Task: estimate the DFT (r2SCAN) result for Ca3N2 (#60).
Answer: minimum calcium–nitrogen bond distance d_min 2.39 Å